First-principles data

When Cu diffusion via vacancies in wolfram (Pm-3n) (replacing tungsten, with a tungsten-site vacancy as its partner) is calculated with optB86b-vdW on r2SCAN geometries (remark: the same calculation in r2SCAN missed its lab check on differences between solutes), the intrinsic diffusion activation energy (equilibrium vacancies) is 6.32 eV and the Ea for diffusion at constant cv is 2.72 eV. We ran PBEsol on r2SCAN geometries on Ru diffusion via vacancies in zirconium(III) nitride (Fm-3m) (N-site species + V_N pair, chemical-potential range cut off by elemental precipitation or spontaneous vacancies, stability against other compounds not imposed) (remark: the same calculation in r2SCAN missed its lab check; diffusion in real samples may be far faster) and found that its activation energy for diffusion including vacancy formation in the zirconium-rich limit is 3.05 eV and its activation energy for diffusion including vacancy formation in the nitrogen-rich limit is 6.02 eV. When Ni migration by the vacancy mechanism in CuAl2 (I4/mcm) (on Al's site, paired with a vacancy of Al, rich limits set by the pure elements or spontaneous vacancies, ignoring other compounds) is calculated with RPBE on r2SCAN geometries (remark: the same calculation in r2SCAN missed its lab check; diffusion in real samples may be far faster), the activation energy for diffusion including vacancy formation in the copper-rich limit is 1.64 eV and the activation energy for diffusion including vacancy formation in the aluminum-rich limit is 1.87 eV. We ran PBEsol on r2SCAN geometries on W diffusion via vacancies in ruthenium monoaluminide (Pm-3m) (Al-site species + V_Al pair, chemical-potential range cut off by elemental precipitation or spontaneous vacancies, stability against other compounds not imposed) (remark: the same calculation in r2SCAN missed its lab check; the vacancy wasn't relaxed in its final electronic state; diffusion in real samples may be far faster) and found that its activation energy for diffusion including vacancy formation in the ruthenium-rich limit is 7.11 eV and its activation energy for diffusion including vacancy formation in the aluminum-rich limit is 8.36 eV.